DFT results

| crystal | case | functional | remark | result |
|---|---|---|---|---|
| an Al vacancy near the interface of SiO2 on the polar faces of Al0.25Ga0.75N | 0.6 Å into the Al0.25Ga0.75N from interface 1, the metal face, (0001), of Al0.25Ga0.75N against SiO2, at a site bonded to 3 N + 1 O | TASK | one site in one model; a broken-symmetry spin state; the same calculation in HSE06 missed its lab check | effective electron correlation energy, U_eff, of the defect in charge state -1 0.83 eV |
| near-interfacial O_i defect in the a-HfO2/single-layer MoS2 heterostructure | interface 2, depth 3.7 Å into a-HfO2, CN(Hf) = 1 and CN(O) = 1 for charge +1, CN(Hf) = 3 for charge -2 | HSE06+D3(BJ) | one site in one model; the defect moves or rebonds away from this site; not converged with the cell's size; its depth differs with its charge; this method missed its lab check | effective electron correlation energy, U_eff, of the defect in charge state 0 2.24 eV; effective electron correlation energy, U_eff, of the defect in charge state -1 -1.31 eV |
| O_i near the a-HfO2/a-In2O3 interface | interface 1, depth 2.5 Å into a-HfO2, CN(Hf) = 2 and CN(O) = 1 for charge +2, CN(Hf) = 3 for charge -2 | DFT-r2SCAN | one site in one model; its depth differs with its charge; the same calculation in HSE06 missed its lab check | effective electron correlation energy, U_eff, of the defect in charge state +1 -0.41 eV |
| Zn on Al's site near the interface of amorphous Al2O3 on amorphous In3GaZn2O8 | 0.3 Å into the amorphous Al2O3 from interface 1, at a site bonded to 4 O | TASK | one site in one model; involves a charge at which the stack's own anions bond to each other; the same calculation in HSE06 missed its lab check | effective electron correlation energy, U_eff, of the defect in charge state 0 1.08 eV |